DFT results

crystal; space group; system; functional; remark; result; experiment
FeCoPdNi intermetallic; Pmmm, No. 47; -; EAM (force field); -; "shear modulus (VRH average) 52.63 GPa; Hill-averaged Young's modulus 141.9 GPa"; -
Ca3SiS; P3m1, No. 156; -; r2SCAN; -; calculated direct gap Eg,dir 1.085 eV; -
hcp Cu; -; -; optB88-vdW; -; "density of states within about 0.2 eV of the Fermi energy 0.333 states/eV per atom; average vF 10.06 10⁵ m/s"; -
cadmium copper oxide CdCu3O4; Pm-3m, No. 221; -; PET-OMat-S (machine-learned potential); without LO-TO splitting; highest Γ-point phonon frequency 536 cm⁻¹; -
ordered KTa0.5Nb0.5O3; Fm-3m, No. 225; -; PBE; -; E_form -2.6 eV per atom; -
K2LiSbCl6; Fm-3m, No. 225; -; HSEsol; -; calculated direct gap Eg,dir 4.144 eV; -
γ′-AlNi3; Pm-3m; -; PBEsol; -; "crystallographic density Dx 7.739 g/cc; average nearest-neighbour interatomic distance 2.488 Å; lattice constant a 3.519 Å; average distance from the Al site to its 12 nearest neighbors 2.488 Å"; density 7.5 g/cm³, a = 3.57 Å (L1_2 (γ'), 298 K, stoichiometric)
PdNi6In5 intermetallic; Imm2, No. 44; +2% biaxial strain in the (001) plane, other dimensions held; PBEsol; -; "density of states within about 0.4 eV of the Fermi energy 0.637 states/eV per atom; strain energy 10.61 meV atom⁻¹; avg. in-plane stress (+ = tension) 5.085 GPa"; -
lead manganese oxide PbMnO4; P2_1/c, No. 14; -; r2SCAN; -; maximum local spin moment 1.010 μB; -
WMo2VSeO7; Cm, No. 8; -; PBE+D3(BJ); -; average distance from the Se site to its 3 nearest neighbors 2.534 Å; -
gamma-CuBr; F-43m, No. 216; +1% biaxial strain in the (001) plane; r2SCAN; -; calculated direct gap Eg,dir 0.825 eV; unstrained CuBr (zinc blende, F-43m): band gap 2.91 eV (300 K)
CuAu-ordered Ga2SbAs; P-4m2; +1.12% shear strain between [110] and [001]; PET-MAD-S 1.6 (machine-learned potential); without LO-TO splitting; highest Γ-point phonon frequency 246 cm⁻¹; -
ordered NaGaSe1.5Te0.5; R3m, No. 160; -; PBE+D3(BJ); -; "crystallographic density Dx 4.296 g/cc; average nearest-neighbour interatomic distance 2.712 Å; lattice constant a 3.746 Å; cell length c 52.48 Å; average distance from the Na site to its 4 nearest neighbors 2.963 Å"; -
ordered YRuGe0.5Si0.5; Pmn2_1, No. 31; +1.5% uniaxial strain along [100]; PET-OMat-S (machine-learned potential); -; V/N 19 A^3/atom; -
LiSc intermetallic; Pm-3m, No. 221; -; PET-MAD-S 1.6 (machine-learned potential); -; V/N 21 A^3/atom; -
rubidium yttrium sulfide RbYS2; R-3m, No. 166; -1% biaxial strain in the (11-20) plane; PBE; -; "strain energy 1.708 meV atom⁻¹; avg. in-plane stress (+ = tension) -0.945 GPa"; -